Calculated properties

At the transition-state theory on HSE06-D3(BJ)//r2SCAN+rVV10 with a ωB97M-V cluster correction level, the etch step (*Si)(*SiH)SiCl2 + HCl(g) → (*Si)SiCl3 + *SiH2 (HCl breaking the Si-Si chain bond; once the site has reacted with 1 HCl) on Si(110), with one H on each top Si atom (1.25 nm² cell) (remark: r2SCAN+rVV10 missed its lab check on barriers) shows a log10 of the rate of passage through the TS in s⁻¹ per free site from the gas-phase reactant at 1 Torr and 25 °C of -25.7, a log10 of the rate of passage through the TS in s⁻¹ per free site from the gas-phase reactant at 1 Torr and 250 °C of -13.6, a log10 of the rate of passage through the TS in s⁻¹ per free site from the gas-phase reactant at 1 Torr and 600 °C of -7.0, a log10 of the rate constant in s⁻¹ for reaction from the adsorbed state at 25 °C of -19.3 and a log10 of the rate constant in s⁻¹ for reaction from the adsorbed state at 250 °C of -6.1.
According to HSE06 (partly with r2SCAN force constants) + T-matrix and Boltzmann transport, N incorporated on the O sublattice (N<sub>O</sub>) in ZnInGaO<sub>4</sub> (zinc indium gallium oxide) in R3m, #160 (1 × 10²⁰ cm⁻³ defects of charge -1 on oxygen sites surrounded by 3 Ga and 1 Zn, ordered structural model, phonon scattering by carriers ignored) (remark: the same calculation in r2SCAN missed its lab check on dopants that give free carriers; the defect's scattering is probably a little low; the real, disordered material conducts heat much less well) has an avg. phonon-defect scattering rate (ΔIFC only, f = 0.5 THz) of 0.0054 ns⁻¹, an avg. phonon-defect scattering rate (ΔIFC only, f = 1 THz) of 0.079 ns⁻¹, an avg. phonon-defect scattering rate (ΔIFC only, f = 1.5 THz) of 0.40 ns⁻¹, an avg. phonon-defect scattering rate (ΔIFC only, f = 2 THz) of 1.8 ns⁻¹, an avg. phonon-defect scattering rate (ΔIFC only, f = 3 THz) of 18 ns⁻¹ and an avg. phonon-defect scattering rate (ΔIFC only, f = 4 THz) of 16 ns⁻¹.
At the r2SCAN-D4//ωB97X-D3(BJ) level, the gas-phase dissociation SiH2Me2 → SiHMe2 + H (remark: not checked against measurements) shows a bond dissociation energy at 0 K of 3.78 eV.
At the HSE06 hybrid DFT level, H_i in a-In-Ga-Sn-O (In:Ga:Sn = 4:1:1) (155-atom model no. 1) (remark: a learned potential made the glass; not checked against measurements; the RPA puts such levels lower in energy) shows a position of the (+1/-1) defect level below the bottom of the conduction band (energetically most favourable site for each charge, hydride centres only at -1) of -1.34 eV and a thermodynamic (+1/-1) level measured downwards from the conduction band minimum, with the site optimized separately for each charge state of -0.77 eV.
At the scalar-relativistic CCSD(T) level, the isolated neutral Mn–Cs diatomic system (lowest-energy state found, with respect to the isolated atoms) (remark: not checked against measurements) shows an interaction energy at a separation of 0.9 Å of 263.3 eV, an interaction energy at a separation of 1 Å of 165.9 eV, an interaction energy at a separation of 1.1 Å of 108.1 eV, an interaction energy at a separation of 1.2 Å of 72.92 eV, an interaction energy at a separation of 1.3 Å of 49.06 eV and an interaction energy at a separation of 1.4 Å of 33.11 eV.
According to r2SCAN+rVV10, ZrI4 adsorbed on hydroxylated α-Al2O3(0001), with 15.3 bridging OH per nm² (coverage 0.73 per nm², intact) has an adsorption-induced deformation energy of the surface of 1.89 eV, a deformation energy of the adsorbate of 3.36 eV, an interaction energy of the deformed adsorbate and surface of -8.05 eV, a non-local van der Waals contribution to the adsorption energy of -0.80 eV, a zero-point vibrational energy difference upon adsorption of 0.02 eV and a highest harmonic wavenumber of the adsorbate of 217 1/cm.
According to r2SCAN meta-GGA, a freestanding (110) thin film (t = 1.17 nm) of Au in Fm-3m, #225 (number of atomic layers: 8, T: 300 K, transport axis: [001]) (remark: not checked against measurements) has a ballistic-limit G/W of 11.0 G₀/nm, an area-normalized ballistic conductance of 0.728 ×10¹⁵ S/m², a Sharvin conductance per unit area relative to the bulk value of 0.840 and a bulk-normalized conductivity (CRTA, same τ as bulk) of 0.705.
At the r2SCAN + SOC + Boltzmann transport with a constant relaxation time level, LiAg<sub>2</sub>Ge (lithium silver germanide) in Fm-3m, #225 (r2SCAN-relaxed structure) (remark: the same calculation in r2SCAN missed its lab check on Hall coefficients for a constant mean free path) shows a weak-field ordinary Hall coefficient at 295 K of 1.94 ×10⁻¹⁰ m³/C.
According to ωB97M-V//ωB97X-D3(BJ), the gas-phase dissociation CuCp(PF3)⁻ → CuCp⁻ + PF3 (remark: not checked against measurements; a structure keeps a stray imaginary mode) has a D(0 K) of 1.24 eV.
According to ωB97M-V//PBE0-D3(BJ), the gas-phase reaction Fe(CO)4(N2) → Fe(CO)4 + N2 (remark: this method missed its lab check; unsure, as CCSD(T) disagrees; a ground state's spin is unsure) has a bond dissociation enthalpy at 298 K of 37.9 kJ mol⁻¹, a Gibbs free energy of reaction at 298 K and 1 bar of -13 kJ mol⁻¹, a Gibbs free energy of reaction at 500 K and 1 bar of -48 kJ mol⁻¹ and a Gibbs free energy of reaction at 700 K and 1 bar of -82 kJ mol⁻¹.
According to PBE0-D3(BJ)//ωB97X-D3(BJ), SiH<sub>3</sub>O⁻ formation from SiH<sub>2</sub>(OSiH<sub>3</sub>) by gas-phase DEA with loss of neutral SiH<sub>2</sub> (remark: not checked against measurements) has a thermochemical threshold E<sub>th</sub>(0 K) of 1.45 eV.
At the B3LYP-D4/C-PCM with no outer waters level, the [Ce(H<sub>2</sub>PO<sub>4</sub>)(H<sub>2</sub>O)<sub>7</sub>]²⁺ complex in water (square antiprismatic, doublet, ligand bound by 1 phosphoryl O, protonated at phosphoryl O ×2; ligand, in any protonation state: phosphate) shows a bond length from Ce to the ligand's phosphoryl O of 2.389 Å, a r<sub>min</sub>(Ce–O<sub>water</sub>) of 2.569 Å and a longest Ce–O(H2O) bond of 2.662 Å.
According to rev-vdW-DF2, the reaction Ta(CH3)3Cl2* + AlH3* → Ta(CH3)3Cl* + AlH3Cl* on Al-terminated Al3Ta(110) (remark: this method missed its lab check; an adsorbed state has a lower form, perhaps behind a barrier; a lower path, on which other bonds change too, may exist) has an E<sub>act</sub> vs. separately adsorbed reactants of 0.93 eV.
According to HSE06 on r2SCAN geometries, a Zn atom (neighbours O at 1.91, 1.92 and 2.10 Å; nearest metal Zn at 2.78 Å; 1.91 Å from the defect) at an O vacancy (charge +1; the missing O was bonded to 1 In and 2 Zn; nearest metals Zn at 1.9 Å, Zn at 1.9 Å, In at 2.1 Å, Zn at 3.3 Å and Zn at 3.4 Å) in indium zinc oxide (amorphous, 1 In per 2 Zn) (remark: not checked against measurements; a learned potential made the glass; the isotropic part lacks core polarization; this form is never the stable one in HSE06) has a ⁶⁷Zn Fermi contact coupling constant of 132 MHz, a smallest-magnitude principal component of the zinc-67 hyperfine interaction of 125 MHz, a ⁶⁷Zn HFC tensor principal value of intermediate magnitude of 127 MHz and a ⁶⁷Zn hyperfine principal value (largest in magnitude) of 145 MHz.
According to PBEsol ΔSCF on r2SCAN+rVV10 geometries, a C atom (bonded to 3 H and Ga, and to Ru of the surface; one of 2 alike) of intact adsorbed GaMe3 on RuAl(110) (clean surface) (surface concentration Γ = 1.00 nm⁻²) (remark: not checked against measurements; at best metastable, as a reacted form is lower) has a C 1s core-electron binding energy shift (ΔCEBE) from C attached to 3 H and one Ga in gaseous Me3Ga, with the substrate's pre-adsorption work function φ added of -1.42 eV.
At the r2SCAN meta-GGA level, an O atom (bonded to 3 Ga; 3.61 Å from the defect) at an O vacancy holding one H (charge -1; as H on metal; the missing O was bonded to 3 Ga; nearest metals Ga at 1.1 Å, Ga at 1.6 Å, Ga at 2.5 Å, Ga at 3.1 Å and Ga at 3.4 Å) in a-Ga<sub>2</sub>O<sub>3</sub> (remark: not checked against measurements; a learned potential made the glass; metals trap two of the electrons, and in HSE06 such forms are almost never as stable as charge +1; without the cell's charged background, about 0.2 eV higher per unit of positive charge; with the core hole its sign may differ) shows an O 1s XPS binding energy shift (initial-state approximation) referenced to the mean of all O sites in the defect-free film of -0.06 eV and an initial-state O 1s core-level binding energy shift relative to the same atom in the defect-free structure of 0.11 eV.
At the scalar-relativistic LDA level, the isolated neutral Y–Lu diatomic system (lowest-energy state found, zero impact parameter, as a function of c.m. collision energy) (remark: not checked against measurements) shows a distance of closest approach r<sub>0</sub> at E = 1 eV of 2.016 Å, a distance of closest approach r<sub>0</sub> at E = 3 eV of 1.893 Å, a distance of closest approach r<sub>0</sub> at E = 10 eV of 1.684 Å, a distance of closest approach r<sub>0</sub> at E = 30 eV of 1.443 Å, a distance of closest approach r<sub>0</sub> at E = 100 eV of 1.168 Å and a distance of closest approach r<sub>0</sub> at E = 300 eV of 0.928 Å.
According to HISS, a vacancy of Ga in wurtzite GaN in P63mc (net spin 2 μB at charge -1 and 1 μB at charge -2) (remark: from an extrapolated curve; such barriers missed their lab check, and real ones can be far lower) has a classical electron capture barrier at charge -1 from the configuration coordinate diagram of 0.40 eV and a classical hole capture barrier at charge -2 from the configuration coordinate diagram of 1.03 eV.
At the r2SCAN+rVV10 level, the band of the antisymmetric Si-C stretch of CH3 bonded to Si (mixed with the rock of CH3 bonded to Si; one mode per cell) at the reacting site after the step O-H* + SiMe3(NMe2) → O-SiMe3* + HNMe2 on hydroxylated monoclinic ZrO2(-111), with 4.5 bridging OH per nm² (1.3 nm² cell) (remark: not checked against measurements; the product may have lower forms) shows an absolute IR intensity A per cell (E-field perpendicular to the surface) of 0.1 km/mol.
At the r2SCAN+rVV10 level, AlMe3 adsorbed on bare TiN(111), ending in Ti (coverage 1.08 per nm², reacted: split into AlC2H5 (on Ti), CH3 (on Ti) and H (on Ti), 1 Al-C and 1 C-H bonds opened) (remark: this method missed its lab check; the slab's magnetism is unchecked; the slab's magnetism is probably much exaggerated; counts from the monomer, though the vapour can be largely dimers; other products may be lower) shows a reactive adsorption energy from the gas (negative if exothermic) of -5.53 eV.
At the B2GP-PLYP-D3(BJ)//ωB97X-D3(BJ) level, the gas-phase ion-pair formation e⁻ + AlBr3(OMe2) → AlBr2(OMe2)⁺ + Br⁻ + e⁻ (remark: not checked against measurements) shows a thermochemical threshold E<sub>th</sub>(0 K) of 7.07 eV.
At the harmonic transition-state theory on optB88-vdW//rev-vdW-DF2 level, the dissociation step C2(a) → 2 C(a) on CoSi<sub>2</sub>(111) with an outermost Si layer (remark: the same calculation in rev-vdW-DF2 missed its lab check on barriers; the saddle has no imaginary mode on a rigid slab; the barrier may be too low, as DFT didn't follow the whole path) shows a log10(k<sub>f</sub>/s⁻¹) at 200 °C of -10.8, a log10(k<sub>f</sub>/s⁻¹) at 300 °C of -6.7 and a log10(k<sub>f</sub>/s⁻¹) at 400 °C of -3.8.
At the ωB97M-V//ωB97X-D3(BJ) level, the gas-phase dissociation Ti(OMe) → Ti + OCH3 (remark: not checked against measurements; a ground state's spin is unsure) shows a bond dissociation energy at 0 K of 3.80 eV.
At the LDA on r2SCAN+rVV10 geometries level, a substrate-free HfO<sub>2</sub> film 6 cation layers thick, cut parallel to the (101) plane of the tetragonal P42/nmc crystal (indexed on a 3.6 × 3.6 × 5.2 Å cell, bare, doped with 1 Al for Hf and 1 F for O per 45 Å² cell, dopants in the outermost cation layer) (remark: not checked against measurements; the doped film is only metastable) shows a solution energy (taking up corundum and HF and giving off monoclinic HfO2 and H2O) of -0.829 eV per Al and a Δ(E<sub>vac</sub>,near − E<sub>vac</sub>,far) on doping (faces near to and far from the dopants) of 0.09 eV.
At the DFT (PBEsol) level, polar orthorhombic (Pca21) Hf<sub>0.5</sub>Zr<sub>0.5</sub>O<sub>2</sub> with Y on 6.25% of the cation sites and compensating vacancies on 1.56% of the O sites ((111)-oriented film at +1% epitaxial strain, biaxial, one Hf<sub>15</sub>Zr<sub>15</sub>Y<sub>2</sub>O<sub>63</sub> special quasirandom structure, uniform switching through the t-phase) (remark: not checked against measurements) shows a transition-state energy for polarization switching, relative to the initial polar state of 41.6 meV per formula unit, an E<sub>reversed</sub> − E<sub>initial</sub> (dopants fixed in place) of 12.6 meV per formula unit and a c-axis spontaneous polarization, half the polarization change on switching of 47.2 μC/cm2.
According to r2SCAN+rVV10, polar orthorhombic (Pca21) ZrO<sub>2</sub> with Y on 6.25% of the cation sites and compensating vacancies on 1.56% of the O sites ((001)-oriented film at -1% epitaxial strain, biaxial, one Zr<sub>30</sub>Y<sub>2</sub>O<sub>63</sub> special quasirandom structure, uniform switching through the t-phase) (remark: this method missed its lab check; real films switch at far lower fields) has an intrinsic coercive field for forward switching, from the steepest slope of the energy path of 7.5 MV/cm and an E<sub>c</sub>,int from the path's maximum slope, backward direction of 5.3 MV/cm.
According to LAK on r2SCAN geometries, an O atom (bonded to 1 In, 2 Ga and 1 Zn; to 2 In and 2 Ga without the defect; 3.77 Å from the defect) at interstitial H (charge -1; as a hydroxyl; nearest metals Ga at 2.4 Å, Zn at 2.6 Å, Zn at 2.8 Å, In at 2.9 Å and Ga at 3.0 Å) in amorphous In-Ga-Zn oxide (In:Ga:Zn = 4:2:3) (remark: such values missed their lab check; a learned potential made the glass; metals trap two of the electrons, and in HSE06 such forms are almost never as stable as charge +1) has a ¹⁷O quadrupole coupling C_Q (eQV_zz/h) of -3.69 MHz.
According to HSE06 hybrid DFT, a Zn-site vacancy adjacent to a H interstitial defect (V<sub>Zn</sub>–H<sub>i</sub>) in wurtzite ZnO (charge 0, spin 1/2, about C1 symmetry, nucleus: Zn with 4 O at 1.93 to 2.01 Å, 2.01 Å from the atom with the most spin) (remark: the isotropic part lacks core polarization) has a ⁶⁷Zn A-tensor principal value closest to zero of -13.8 MHz, a zinc-67 hyperfine interaction along the principal axis of intermediate coupling strength of -20.5 MHz and a largest-magnitude principal value of the ⁶⁷Zn hyperfine tensor of -21.1 MHz.
According to ωB97M-V//ωB97X-D3(BJ), the gas-phase dissociation GeMe3Cl⁺ → GeMe3 + Cl⁺ (remark: not checked against measurements) has a D(0 K) of 7.96 eV.
According to LAK on r2SCAN geometries, an O atom (bonded to 1 Ga and 2 Zn; 2.03 Å from the defect) at an O vacancy (charge +2; the missing O was bonded to 1 Ga and 3 Zn; nearest metals Zn at 2.2 Å, Zn at 2.4 Å, Ga at 2.4 Å, Zn at 2.6 Å and Ga at 3.1 Å) in amorphous In-Ga-Zn-O (In:Ga:Zn = 1:1:4) (remark: such values missed their lab check; a learned potential made the glass) has a ¹⁷O quadrupole coupling C_Q (eQV_zz/h) of 4.00 MHz.
According to PBEsol on r2SCAN geometries, the CTB on (111) in Ge in Fd-3m, #227 (biaxially stretched by 2% in the plane) (remark: not checked against measurements) has a planar fault energy of 40.2 mJ/m².
At the r2SCAN-D4//ωB97X-D3(BJ) level, the gas-phase dissociative electron attachment e⁻ + Al(CH2SiMe3)Cl2 → AlCl2⁻ + CH2SiMe3 (remark: not checked against measurements) shows a thermochemical threshold E<sub>th</sub>(0 K) of 1.30 eV.